Computed values

Compound	Case	Method	Remark	Lower limit of log10 of the uptake rate on oxidised W over that on SiO2 (150 °C)	Upper limit of log10 of the uptake rate on oxidised W over that on SiO2 (150 °C)
OH-terminated amorphous WO3 (4.1 groups/nm², a model for natively oxidized W) compared to OH-terminated amorphous SiO2 (4.1 groups/nm²)	initial uptake of bis(acetylacetonato)dicarbonylruthenium with no inhibitor, precursor pressure of 10 Pa	transition-state theory on optB88-vdW//r2SCAN+rVV10 (no better than guessing on published processes)	r2SCAN+rVV10 missed its lab check on sticking probabilities; first steps on ideal surfaces, not a film's selectivity; one patch of a glass that a learned potential made; the limits are for a further step that takes 1 s or no time; the slab has a lower form; this approach missed its lab check on selectivity; uptake on SiO2 is rough; uptake on oxidised W may be too high	-2.1	7.6